| crystal | system | functional | remark | result |
|---|---|---|---|---|
| Si(111) surface with each topmost Si atom bonded to one H atom | etch step (*Si)SiHCl2 + HF(g) + H2O(g) → *SiH + H2O(g) + SiHCl2F(g) (HF breaking the last Si-Si back bond, with H2O as the proton's relay), 1.15 nm² surface cell | rev-vdW-DF2//r2SCAN+rVV10 | not checked against measurements | co-adsorption energy of both molecules before reaction (negative if bound) -0.77 eV; reaction energy (from the separated reactants to the separated products) -0.94 eV; reaction energy (from the separated reactants to the adsorbed products, before desorption) -1.38 eV; desorption energy of both gaseous products 0.44 eV |
| α-quartz SiO2(0001) with 9.7 geminal silanols per nm² | etch step (*O)2Si(OH)2 + HF(g) + H2O(g) → (*O)2SiF(OH) + H2O(g) + H2O(g) (HF replacing OH, with H2O as the proton's relay), 1.44 nm² cell | ωB97M-V//r2SCAN+rVV10 | not checked against measurements | co-adsorption energy of both molecules before reaction (negative if bound) -0.92 eV; reaction energy (from the separated reactants to the separated products) -0.09 eV; reaction energy (from the separated reactants to the adsorbed products, before desorption) -1.14 eV; desorption energy of both gaseous products 1.05 eV |
| β-Si3N4(0001) with 6.0 NH2 and 6.0 NH per nm² | etch step (*N)2(*NH)Si(NH2) + HF(g) + NH3(g) → (*N)2SiF(NH2)···*NH2 + NH3(g) (HF adding across the Si-N back bond (to *NH), with NH3 as the proton's relay), 1.50 nm² cell | ωB97M-V//r2SCAN+rVV10 with a CCSD(T) cluster correction | not checked against measurements | co-adsorption energy of both molecules before reaction (negative if bound) -1.06 eV; reaction energy (from the separated reactants to the separated products) 0.38 eV; reaction energy (from the separated reactants to the adsorbed products, before desorption) 0.08 eV; desorption energy of the gaseous product 0.30 eV |
| Si0.5Ge0.5(100)(2×1) with two H per dimer (one on each atom) | etch step (*Ge)(*GeH)(*Si)Si(OH) + H2O(g) + H2O(g) → (*GeH)(*Si)Si(OH)2 + *GeH + H2O(g) (H2O breaking the Si-Ge back bond, with a second H2O as the proton's relay), initial coordination shell of Si: O at 1.66 Å, Si at 2.36 Å, two Ge at 2.40 and 2.47 Å, rupture of the 2.40 Å bond, supercell area 1.22 nm² | HSE06-D3(BJ)//r2SCAN+rVV10 | not checked against measurements; one random arrangement of the alloy | co-adsorption energy of both molecules before reaction (negative if bound) -0.90 eV; reaction energy (from the separated reactants to the separated products) -0.05 eV; reaction energy (from the separated reactants to the separated products, at the best site found) -0.10 eV; reaction energy (from the separated reactants to the adsorbed products, before desorption) -0.44 eV; desorption energy of the gaseous product 0.39 eV |